Simulation summary

Q: What does r²SCAN give for 1.3×10²¹ cm⁻³ Sn-doped SiC (polytype 4H, P63mc, C-site dopant fraction 2.78%) (periodic array of neutral dopants, site beside 4 Si (hexagonal), at the undoped r2SCAN lattice, site symmetry 3m) (remark: not checked against measurements; another form is close in energy, and other methods may prefer it)?
A: The mean radius R$_{1}$ of the first coordination shell of Sn is 2.264 Å, the shortest Sn nearest-neighbor distance is 2.258 Å, the longest Sn nearest-neighbor bond length is 2.280 Å, the Sn off-center displacement is 0.02 Å, the average distance from the original host atom to its nearest neighbors before substitution is 1.886 Å and the mean stress-free linear lattice strain is 1.091 %.

Task: estimate the r²SCAN result for SiGe (F-43m) with Sn on 1.56% of the Si sites (3.7×10²⁰ cm⁻³) (ordered alloy, periodic array of neutral dopants, at the undoped r2SCAN lattice, site symmetry -43m) (remark: not checked against measurements).
Answer: mean radius R$_{1}$ of the first coordination shell of Sn 2.567 Å, Sn off-center displacement 0.00 Å and average distance from the original host atom to its nearest neighbors before substitution 2.402 Å